First-principles data

crystal  space group  system  experiment  method  remark  formation energy from the elements [eV atom⁻¹]
Zr3IrRh2Zn3  P-62m, No. 189  -  -  PET-OMAD-S (machine-learned potential)  -  -0.62
SbVS4  C2/m  sheet, 1 layer  -  PET-OMat-S (machine-learned potential)  doubtful: it includes the strain energy of another functional's geometry  -0.47
Ta3NbPt5  Imm2, No. 44  -  -  vdW-DF-cx  doubtful: it includes the strain energy of another functional's geometry  -0.52
ZrTi7Au2Ag2  I4mm, No. 107  -  -  PBEsol  -  -0.22
D019 Ti3Sn  P63/mmc, No. 194  -  -  BEEF-vdW  doubtful: it includes the strain energy of another functional's geometry  -0.27
La5As4Bi  I4/mmm, No. 139  -  -  r²SCAN+SOC  doubtful: it includes the strain energy of another functional's geometry  -1.71
Ca2Au6Sb  P-3m1, No. 164  -  -  SevenNet-l3i5 (machine-learned potential)  -  -0.53
CoPd5  Cmmm, No. 65  -  -  HSE06  doubtful: it includes the strain energy of another functional's geometry  -0.23
TiFeCuAl  F-43m, No. 216  -  -  TM  doubtful: it includes the strain energy of another functional's geometry  -0.29
CeNiAlSi3  Cmcm, No. 63  -  -  PET-OMat-S (machine-learned potential)  doubtful: it relaxed to a cell whose proportions differ from the given one's by over 8%  -0.49
corundum-type V2O3  R-3c  -  formation enthalpy = -1218.8 kJ/mol (hexagonal, 298 K)  r²SCAN+D3(BJ)  doubtful: it includes the strain energy of another functional's geometry  -2.65
Ag2ZnGeSe3Te  Amm2, No. 38  -  -  LDA  doubtful: it includes the strain energy of another functional's geometry  -0.08